G0W0@ωB97X-D3(BJ)//ωB97X-D3(BJ) gives gaseous nHexNH2 (name: hexylamine) (remark: not checked against measurements) an ionization energy of occupied level 17, counted from the highest, degenerate levels grouped of 20.7 eV, an ionization energy of occupied level 18, counted from the highest, degenerate levels grouped of 22.6 eV, an ionization energy of occupied level 19, counted from the highest, degenerate levels grouped of 24.3 eV, an ionization energy of occupied level 20, counted from the highest, degenerate levels grouped of 25.5 eV and an ionization energy of occupied level 21, counted from the highest, degenerate levels grouped of 27.8 eV.